Simulation summary

RuCoIr<sub>2</sub>Si<sub>8</sub> [P2/m]
functional: PBE
avg. NN distance at the Ir site (8 neighbors): 2.474 angstrom

Co3Ir2Si10 [C2/m]
functional: PBEsol
avg. NN distance at the Ir site (8 neighbors): 2.447 angstrom